{"compound": "body-centered cubic elemental magnesium", "method": "DFT-PBE", "mean density of states in a window of roughly ±0.2 eV centred on EF [states/eV per atom]": 0.429}
{"compound": "TaW₃", "space_group": "Ama2", "method": "DFT-PBE", "mean density of states in a window of roughly ±0.2 eV centred on EF [states/eV per atom]": 0.646}
{"compound": "Hg₂PF", "space_group": "R3m", "method": "DFT-PBE", "mean density of states in a window of roughly ±0.2 eV centred on EF [states/eV per atom]": 0.215}
{"compound": "B2 CoAl", "space_group": "Pm-3m", "system": "on the lattice of CoFe", "method": "DFT-r2SCAN", "mean density of states in a window of roughly ±0.2 eV centred on EF [states/eV per atom]": 0.338, "maximum local spin moment [Bohr magnetons]": 0.083}